Calculated properties

Formula & Space group & System & Theory & Remark & Energy relative to the Cm ordering with 50% unlike pairs [meV/atom] \\
\hline
InAl2Sb3 & No. 8 & - & MACE-MPA-0 (machine-learned potential) & - & 8.185 \\
Ga2AlAs3 & No. 8 & - & PW91 & doubtful: it includes the strain energy of another functional's geometry & -0.915 \\
Nb3AsP2 & No. 8 & Cm site ordering, fraction of unlike pairs = 42% & PBE & doubtful: it includes the strain energy of another functional's geometry & 0.233 \\
SnSSe & Cm & - & LDA & doubtful: it includes the strain energy of another functional's geometry & 4.149 \\
In3As2Sb & Cm & Cm order with 44% unlike pairs & PET-OMAD-S (machine-learned potential) & - & 4.244 \\
ordered WS0.75Se1.25 & No. 8 & Cm site ordering, fraction of unlike pairs = 45% & GFN1-xTB (tight binding) & - & 1.251 \\
ordered WS1.25Se0.75 & No. 8 & Cm site ordering, fraction of unlike pairs = 25% & PBE+D3(BJ) & - & 4.829 \\
MgZn2O3 & No. 8 & Cm site ordering, fraction of unlike pairs = 39% & MACE-MPA-0+D3(BJ) (machine-learned potential) & - & 2.665 \\
GaAl2N3 & No. 8 & Cm site ordering, fraction of unlike pairs = 44% & PBEsol & doubtful: it includes the strain energy of another functional's geometry & 0.472 \\
ordered Ga0.5Al0.5N & No. 8 & Cm site ordering, fraction of unlike pairs = 44% & r2SCAN & doubtful: it includes the strain energy of another functional's geometry & 0.754 \\